Computed values

FeSr2BaO5, (010) film, about 12 Å thick (on the ordered crystal's own axes), with S for the outermost O by HSE06 => largest spin moment on one atom 4.041 μB
BiRuF6 (R-3) by N12 => largest spin moment on one atom 0.829 μB
palmierite-type Nb2Ba3O8 (R-3m, No. 166), silicon at the oxygen position (2-fold site), 1 in 32 by r²SCAN (remark: doubtful: two programs disagree under PBEsol) => largest spin moment on one atom 0.656 μB
rhombohedral TlGdSe2 (R-3m, No. 166) by OFR2 => largest spin moment on one atom 6.644 μB
hexagonal BaHSI (P63mc, No. 186), neutral vacant hydrogen site, 32-atom cell by PBE0 (remark: doubtful: differences from other cells or methods may come from unequal k-meshes, smearings or other settings) => largest spin moment on one atom 0.513 μB
monoclinic LiH3NI (P21, No. 4), neutral vacant hydrogen site (site 1 of 3), 24-atom cell by rVV10 (remark: doubtful: differences from other cells or methods may come from unequal k-meshes, smearings or other settings) => largest spin moment on one atom 0.290 μB
tetragonal BiNd2Sb3O8I2 (I4mm, No. 107) by HSE06 => largest spin moment on one atom 2.829 μB
monoclinic LiTiP2O7 (lithium titanium pyrophosphate) (P21, No. 4) by MS-PBEl => largest spin moment on one atom 0.915 μB
tetragonal CrTi4Zr2N7 (I4/mmm, No. 139), vanadium at the titanium position (site 2 of 2), 5% V by HSE06 (remark: not the ground state) => largest spin moment on one atom 2.762 μB
Ga15NiSb16 (I-43m) by PBEsol (remark: doubtful: the moment doesn't fit the electron count, so bands are partly filled on this k-mesh) => largest spin moment on one atom 0.616 μB
monoclinic SnFeLaCaO6 (Pc, No. 7) by r²SCAN+rVV10 (remark: not the ground state) => largest spin moment on one atom 4.061 μB
CrCs2F6, (110) film, about 13 Å thick, with Cl for the outermost F by HSE06 => largest spin moment on one atom 1.764 μB